Computed values

## monoclinic CdSnSbP (space group Cc, #9), conduction-band electrons
r²SCAN + spin-orbit coupling results
remark: The undoped crystal's own electrons and holes change the coefficient by 10 μV/K or more up to 10¹⁸ per cm³ at 600 K and up to 10¹⁸ at 900 K, and the second set's often at heavier doping and lower temperature too. Those values hang on the gap, and on giving electrons and holes the same relaxation time. r2SCAN usually makes a gap too narrow. HSE06 gives these bands a gap of 0.56 eV
300 K Seebeck coefficient when doped to 1e+18 carriers per cubic centimeter: -115 uV/K
300 K Seebeck coefficient when doped to 1e+19 carriers per cubic centimeter: -40 uV/K

## rhombohedral thallium iodate (space group R3m, #160), holes
r²SCAN + spin-orbit coupling results
300 K Seebeck coefficient when doped to 1e+18 carriers per cubic centimeter: 556 uV/K
300 K Seebeck coefficient when doped to 1e+19 carriers per cubic centimeter: 359 uV/K
300 K Seebeck coefficient when doped to 1e+20 carriers per cubic centimeter: 170 uV/K
300 K Seebeck coefficient when doped to 1e+21 carriers per cubic centimeter: 61 uV/K